Simulation summary

Al in place of one Si atom 0.6 Å below the Ni-terminated δ-Ni2Si(100) surface, axes b < a < c by BEEF-vdW on rescaled rev-vdW-DF2 geometries (remark: the same calculation in rev-vdW-DF2 missed its lab check on pure metals) -> segregation energy (from the like site 3.5 Å deep, negative if this site is favored) 0.21 eV
C in Fd-3m, N on C's site at the coherent twin boundary on (111), charge +1 by HSE06 on r2SCAN geometries (remark: not checked against measurements) -> segregation energy (on the site nearest the fault plane, negative if bound) 0.013 eV, segregation energy (on the lowest site near the fault, negative if bound) -0.002 eV
hexagonal zinc(II) oxide in P63mc, Sb replacing O at the I2 fault, (0001) plane,, in the q = -1 charge state by DFT-r2SCAN (remark: not checked against measurements) -> segregation energy (on the site nearest the fault plane, negative if bound, from the side of the polar fault on which the guest's energy is lower) -0.124 eV
cubic silicon carbide in F-43m, indium replacing silicon at the intrinsic stacking fault on the (111) plane, in the q = -1 charge state by PBEsol on rescaled r2SCAN geometries (VASP) (remark: not checked against measurements; uncertain by about 0.01 eV from the potential step across the fault) -> segregation energy (on the site nearest the fault plane, negative if bound, from the side of the polar fault on which the guest's energy is lower) 0.057 eV, segregation energy (on the lowest site near the fault, negative if bound, from the side of the polar fault on which the guest's energy is lower) -0.038 eV
cubic tungsten in Im-3m, Pb solute atom at an W lattice site, coherent TB on (112), by RPBE on r2SCAN geometries (remark: not checked against measurements) -> segregation energy (on the site nearest the fault plane, negative if bound) -0.333 eV, segregation energy (on the lowest site near the fault, negative if bound) -0.521 eV
hexagonal gallium(III) nitride in P63mc, vacancy on the N sublattice at the (10-10) inversion domain wall (IDB* model), in the q = +1 charge state by PBEsol on r2SCAN geometries (remark: not checked against measurements) -> segregation energy (on the site nearest the fault plane, negative if bound) -0.236 eV
cubic elemental silver in Fm-3m, Ga_Ag at the unstable stacking fault along the 1/6[11-2] slip path on (111) by RPBE on r2SCAN geometries (remark: not checked against measurements) -> segregation energy (on the site nearest the fault plane, negative if bound) -0.018 eV
cubic gold in Fm-3m, substitutional V on the Au site at the maximum of the generalized stacking fault energy (GSFE) curve for 1/6[11-2] slip on the (111) plane by PBEsol on r2SCAN geometries (remark: not checked against measurements) -> segregation energy (on the site nearest the fault plane, negative if bound) 0.124 eV, segregation energy (on the lowest site near the fault, negative if bound) 0.006 eV